HISS run on O interstitial near the amorphous Al2O3/amorphous SiO2 interface, z = 2.0 Å into a-Al2O3 (z = 0 at interface 1), bonding neighbors: q = +1, 1 Al + 1 O, and q = -2, 3 Al (remark: one site in one model; includes a wider rearrangement of the stack; not converged with the cell's size; its depth differs with its charge; the same calculation in HSE06 missed its lab check) finished: 0/-2 CTL referenced to the VBM of amorphous Al2O3 = 2.18 eV